First-principles data

Task: estimate the PET-OMat-S (machine-learned potential) result for RbLi4La in P6/mmm (remark: without LO-TO splitting).
Answer: ω_max(Γ) 286 1/cm